DFT results

amorphous Si$_3$N$_4$ surface carrying 4.3 × 10¹⁴ NH$_2$/cm² and 4.3 × 10¹⁴ NH/cm², band of the rock of NH2 bonded to Si (the higher in wavenumber of 2 such; one mode per cell) at the reacting site after the step N-H* + Hf(NMe2)4 → N-Hf(NMe2)3* + HNMe2, in-plane cell area of 1.2 nm² / r²SCAN+rVV10 (remark: one small patch, and a learned potential made the glass; the product may have lower forms) / weight of the assigned motion in the band: 79 %
α-cristobalite SiO$_2$(101) with a single-silanol density of 4.9 nm⁻², band of the bend of OH bonded to Si (3 modes per cell) at the reacting site after the step O-H* + Mo(NMe2)4 → O-Mo(NMe2)3* + HNMe2, in-plane cell area of 1.6 nm² / r²SCAN+rVV10 (remark: the product may have lower forms) / weight of the assigned motion in the band: 46 %
surface-hydroxylated α-Al$_2$O$_3$(0001) with bridge-bonded OH at an areal density of 15.3 nm⁻², band of the rock of CH3 bonded to Si (mixed with the bend of OH bonded to two Al; the highest in wavenumber of 3 such; 3 modes per cell) at the reacting site before the step O-SiMe3* + TiCl4 → O-TiCl3* + SiMe3Cl (earlier: SiMe3(NMe2) binds at O-H and loses NMe2 as HNMe2), in-plane cell area of 1.4 nm² / r²SCAN+rVV10 / weight of the assigned motion in the band: 51 %